amorphous-phase Co<sub>50</sub>Ti<sub>50</sub>, melt-quenched, spin-polarised run started ferromagnetic by PBEsol (remark: a learned potential made the glass) => shortest distance from Co to the nearest Co 2.22 Å, shortest distance from Co to the nearest Ti 2.11 Å, shortest distance from Ti to the nearest Ti 2.54 Å